First-principles data

At the WC level, Pd3Ca2As (space group R-3m, no. 166) (remark: doubtful: it includes the strain energy of another functional's geometry) shows a formation energy of -0.82 eV/atom. At the PBEsol level, Hf4C2AsS (space group P-6m2, no. 187) shows a formation energy of -1.25 eV/atom.